DFT results

When Rb2Li2BaNiAs2S2 in Pmma is calculated with r2SCANh, the volume is 24.4 Å³ per atom.

When Nb4SiC2 in Cmcm is calculated with DFT (r2SCAN), the net spin moment is 0.00 μB/atom.

We ran DFT (r2SCAN) on NiNb3 in Pm-3n and found that its ρ_calc is 8.60 g/cm³, its energy relative to the most stable decomposition products is 60 meV/atom, its cohesive energy per atom is 6.03 eV atom⁻¹ and its DOS at the Fermi level is 0.95 per eV per atom.

When the (010) surface of Ba2IrAu2 in Cmcm is calculated with DFT (r2SCAN), the γ_surf is 0.45 J/m².